breaking of the Si-O bond by H2O attack on Si(CH3)2(OH)-OH (a molecular model of low-k organosilicate) in aqueous media, associative reaction in pure water with 3 more waters included explicitly by ωB97M-V/SMD//B3LYP-D4 (remark: this method missed its lab check) → electronic energy of the reactant complex relative to the separated reactants -36.3 kJ/mol, electronic energy of the first transition state relative to the separated reactants (Si-O forms and 3 H transfers) 85.2 kJ/mol, electronic energy of the first intermediate relative to the separated reactants (adduct) 68.3 kJ/mol, electronic energy of the second transition state relative to the separated reactants (H transfer) 83.1 kJ/mol, electronic energy of the second intermediate relative to the separated reactants (adduct) 74.6 kJ/mol, electronic energy of the third transition state relative to the separated reactants (H transfer) 83.0 kJ/mol
aqueous oxidation of the Si-Si bond of SiF3-SiH2PH2 (a cluster model of phosphorus-doped silicon) by peracetic acid, explicit solvation by 3 extra waters, 1 molar etchant, oxidation in more than one elementary step by ωB97M-V/SMD//B3LYP-D4 (remark: this method missed its lab check) → electronic energy of the reactant complex relative to the separated reactants -28.0 kJ/mol, electronic energy of the first transition state relative to the separated reactants (Si-O forms and H transfer) -15.1 kJ/mol, electronic energy of the intermediate relative to the separated reactants (adduct) -36.3 kJ/mol, electronic energy of the second transition state relative to the separated reactants (2 Si-O bonds form, Si-Si breaks and O-O breaks) -5.9 kJ/mol, electronic energy of the product complex relative to the separated reactants -590.7 kJ/mol
aqueous oxidation of the Si-H bond of SiH(NH2)2-H (a cluster model of hydrogen-rich nitride or polysilazane) by HO2⁻, explicit solvation by 3 extra waters, 1 molar etchant, oxidation in more than one elementary step by ωB97M-V/SMD//B3LYP-D4 (remark: this method missed its lab check) → electronic energy of the reactant complex relative to the separated reactants -35.9 kJ/mol, electronic energy of the first transition state relative to the separated reactants (Si-O forms and H transfer) -8.9 kJ/mol, electronic energy of the first intermediate relative to the separated reactants (adduct) -52.2 kJ/mol, electronic energy of the second transition state relative to the separated reactants (H transfer) -35.1 kJ/mol, electronic energy of the second intermediate relative to the separated reactants (adduct) -69.2 kJ/mol, electronic energy of the third transition state relative to the separated reactants (Si-O forms and 2 H transfers) -14.2 kJ/mol
Si–Si bond oxidation in SiH(SiH3)(OH)-SiH3 (Si cluster model) by aqueous ClO⁻, 3 extra explicit waters, c(etchant) = 1 mol/L, oxidation in one step by ωB97M-V/SMD//B3LYP-D4 (remark: this method missed its lab check) → electronic energy of the reactant complex relative to the separated reactants -45.2 kJ/mol, electronic energy of the transition state relative to the separated reactants (2 Si-O bonds form, Si-Si breaks and O-Cl breaks) -30.2 kJ/mol, electronic energy of the product complex relative to the separated reactants -567.3 kJ/mol
aqueous-phase hydrolysis of the Si-O linkage by H3O⁺ in the Si(OSiH3)(OH)2-OSiH3 cluster representing SiO2, 1 extra explicit H2O, 1 M etchant, associative mechanism by ωB97M-V/SMD//B3LYP-D4 (remark: this method missed its lab check; with so few waters the separated reactants lie too high, so the etchant seems too reactive) → electronic energy of the reactant complex relative to the separated reactants -30.5 kJ/mol, electronic energy of the first transition state relative to the separated reactants (Si-O forms and H transfer) 16.0 kJ/mol, electronic energy of the intermediate relative to the separated reactants (adduct) 11.7 kJ/mol, electronic energy of the second transition state relative to the separated reactants (Si-O breaks and H transfer) 18.8 kJ/mol, electronic energy of the product complex relative to the separated reactants -10.4 kJ/mol
Al–N bond cleavage in Al(OH)2(H2O)-NHAl(OH)2(H2O) (a cluster model of AlN) by H3PO4 in aqueous solution, extra explicit waters: 3, etchant: 1 M, path: new group binds to the metal first by ωB97M-V/SMD//B3LYP-D4 (remark: this method missed its lab check; includes the metal's uptake of water; the metal may hold too few waters; forms with a further bridge, which can be much lower, were left out) → electronic energy of the reactant complex relative to the separated reactants -126.3 kJ/mol, electronic energy of the first transition state relative to the separated reactants (Al-O forms) -106.6 kJ/mol, electronic energy of the product complex relative to the separated reactants -198.6 kJ/mol
Si–O bond cleavage in Si(OH)F2-OSi(OH)3 (SiO2 cluster model) by two HF molecules in aqueous solution, 3 additional explicit water molecules, 1 M preassociated etchant, associative pathway by ωB97M-V/SMD//B3LYP-D4 (remark: this method missed its lab check) → electronic energy of the reactant complex relative to the separated reactants -55.1 kJ/mol, electronic energy of the first transition state relative to the separated reactants (Si-F forms) -39.3 kJ/mol, electronic energy of the first intermediate relative to the separated reactants (adduct) -65.1 kJ/mol, electronic energy of the second transition state relative to the separated reactants (3 H transfers) -54.1 kJ/mol, electronic energy of the second intermediate relative to the separated reactants (adduct) -66.1 kJ/mol, electronic energy of the third transition state relative to the separated reactants (Si-F forms and H transfer) -55.7 kJ/mol
the aqueous cleavage of the Si-Si bond of SiH-Si at a corner of a ten-atom cage cut from silicon and capped with H, as on a (111) face (a cluster model of silicon) by OH⁻ with N(CH3)4⁺, 3 further explicit waters, etchant at 1 mol/L, its parts already together, associative path by ωB97M-V/SMD//B3LYP-D4 (remark: this method missed its lab check) → electronic energy of the reactant complex relative to the separated reactants -34.7 kJ/mol, electronic energy of the first transition state relative to the separated reactants (Si-O forms) -15.7 kJ/mol, electronic energy of the first intermediate relative to the separated reactants (adduct) -51.7 kJ/mol, electronic energy of the second intermediate relative to the separated reactants (with the bond broken and a new group on the center) -44.3 kJ/mol, electronic energy of the third transition state relative to the separated reactants (H transfer) -10.1 kJ/mol, electronic energy of the product complex relative to the separated reactants -107.3 kJ/mol